Calculated properties

r²SCAN run on Sc5Ni2RhIn2 (P4/mbm) finished: ε2 at 3 eV excluding the intraband (Drude) term = 13, ε2 at 5 eV excluding the intraband (Drude) term = 9.0
r²SCAN run on Ce2EuS2F4 (I4/mmm) finished: ε2 at 0.5 eV excluding the intraband (Drude) term = 7.6, ε2 at 0.75 eV excluding the intraband (Drude) term = 1.7, ε2 at 1 eV excluding the intraband (Drude) term = 0.92, ε2 at 1.25 eV excluding the intraband (Drude) term = 0.98, ε2 at 1.5 eV excluding the intraband (Drude) term = 0.90, ε2 at 2 eV excluding the intraband (Drude) term = 0.18
r²SCAN run on AgAu3Al2 (C2/m) finished: ε2 at 3 eV excluding the intraband (Drude) term = 11, ε2 at 5 eV excluding the intraband (Drude) term = 4.4
r²SCAN run on La2ZrPt4Ge3 (P-4m2) finished: ε2 at 0.5 eV excluding the intraband (Drude) term = 75, ε2 at 0.75 eV excluding the intraband (Drude) term = 44, ε2 at 1 eV excluding the intraband (Drude) term = 21, ε2 at 1.25 eV excluding the intraband (Drude) term = 17, ε2 at 1.5 eV excluding the intraband (Drude) term = 16, ε2 at 2 eV excluding the intraband (Drude) term = 13
r²SCAN run on Ca2La3 (R-3m) finished: ε2 at 3 eV excluding the intraband (Drude) term = 5.4, ε2 at 5 eV excluding the intraband (Drude) term = 2.3
r²SCAN run on Y3Zn4Si2 (C2/m) finished: ε2 at 0.5 eV excluding the intraband (Drude) term = 41, ε2 at 0.75 eV excluding the intraband (Drude) term = 23, ε2 at 1 eV excluding the intraband (Drude) term = 22, ε2 at 1.25 eV excluding the intraband (Drude) term = 26, ε2 at 1.5 eV excluding the intraband (Drude) term = 22, ε2 at 2 eV excluding the intraband (Drude) term = 14
r²SCAN run on ZnAl (P4/nmm) finished: ε2 at 0.5 eV excluding the intraband (Drude) term = 93, ε2 at 0.75 eV excluding the intraband (Drude) term = 139, ε2 at 1 eV excluding the intraband (Drude) term = 71, ε2 at 1.25 eV excluding the intraband (Drude) term = 32, ε2 at 1.5 eV excluding the intraband (Drude) term = 17, ε2 at 2 eV excluding the intraband (Drude) term = 35
r²SCAN run on Sc4Sb2O (I4/mmm) finished: ε2 at 3 eV excluding the intraband (Drude) term = 10, ε2 at 5 eV excluding the intraband (Drude) term = 9.5
r²SCAN run on Ca3MnAl3Si2 (P-62m) finished: ε2 at 3 eV excluding the intraband (Drude) term = 16, ε2 at 5 eV excluding the intraband (Drude) term = 6.6
r²SCAN run on La4Zn2O (I4/mmm) finished: ε2 at 3 eV excluding the intraband (Drude) term = 7.7, ε2 at 5 eV excluding the intraband (Drude) term = 4.0
r²SCAN run on Pt3Cu2In (Cmmm) finished: ε2 at 0.5 eV excluding the intraband (Drude) term = 31, ε2 at 0.75 eV excluding the intraband (Drude) term = 19, ε2 at 1 eV excluding the intraband (Drude) term = 20, ε2 at 1.25 eV excluding the intraband (Drude) term = 19, ε2 at 1.5 eV excluding the intraband (Drude) term = 20, ε2 at 2 eV excluding the intraband (Drude) term = 17
r²SCAN run on La2Pd4Pt2P (I4/mmm) finished: ε2 at 3 eV excluding the intraband (Drude) term = 14, ε2 at 5 eV excluding the intraband (Drude) term = 8.2
r²SCAN run on V4W5Mo4 (C2/m) finished: ε2 at 0.5 eV excluding the intraband (Drude) term = 56, ε2 at 0.75 eV excluding the intraband (Drude) term = 41, ε2 at 1 eV excluding the intraband (Drude) term = 39, ε2 at 1.25 eV excluding the intraband (Drude) term = 37, ε2 at 1.5 eV excluding the intraband (Drude) term = 32, ε2 at 2 eV excluding the intraband (Drude) term = 25
r²SCAN run on TiNbMn4 (R3m) finished: ε2 at 0.5 eV excluding the intraband (Drude) term = 54, ε2 at 0.75 eV excluding the intraband (Drude) term = 45, ε2 at 1 eV excluding the intraband (Drude) term = 42, ε2 at 1.25 eV excluding the intraband (Drude) term = 32, ε2 at 1.5 eV excluding the intraband (Drude) term = 37, ε2 at 2 eV excluding the intraband (Drude) term = 29
r2SCAN+rVV10 run on ScTe3 (P21/m) finished: ε2 at 3 eV excluding the intraband (Drude) term = 13, ε2 at 5 eV excluding the intraband (Drude) term = 6.2
r²SCAN run on YMgRhAu (F-43m) finished: ε2 at 3 eV excluding the intraband (Drude) term = 7.2, ε2 at 5 eV excluding the intraband (Drude) term = 6.7